- vanadium aluminum carbide (V₂AlC) [#194], Rh(C) center: r²SCAN μ(Rh) 0 Bohr magnetons, relaxation volume 19.4 Å3, shortest rhodium-vanadium distance 2.19 angstrom, shortest rhodium-aluminum distance 2.68 angstrom